compound & space group & case & method & remark & surface formation energy [J/m^2] & experimental value \\
\hline
L10 AuCu & P4/mmm & (110) surface, 16.0 Å film & DFT-r2SCAN & doubtful: it includes the strain energy of another functional's geometry & 1.27 & - \\
MgHg2Zn3O6 & C2 & (100) surface, 15.2 Å film & PET-MAD-S 1.6+D3(BJ) (machine-learned potential) & - & 0.88 & - \\
GaSc2N3 & P-3m1 & (10-10) surface, 8.2 Å film & PW91 & doubtful: it includes the strain energy of another functional's geometry & 2.60 & - \\
GaCo$_{4}$Be$_{2}$Ge & R$\bar{3}$m, #166 & (11$\bar{2}$0) surface plane, thickness t = 3.8 Å & DFT-PBEsol & - & 2.41 & - \\
GaAlN2 & P3m1 & (11-20) surface, 9.4 Å film & PET-OMat-S (machine-learned potential) & - & 1.96 & - \\
hcp Ti & - & (0001) surface plane, thickness t = 13.7 Å & DFT-PBE & doubtful: it includes the strain energy of another functional's geometry & 2.00 & Ti (P63/mmc): mean surface energy = 1.7 J/m² \\
AgAu$_{3}$ & C2/m, #12 & (010) surface plane, thickness t = 5.7 Å & PW91 & doubtful: it includes the strain energy of another functional's geometry & 1.23 & - \\
ZrHfN & Cmmm, #65 & (100) surface plane, thickness t = 3.7 Å & DFT-PBEsol & - & 2.30 & - \\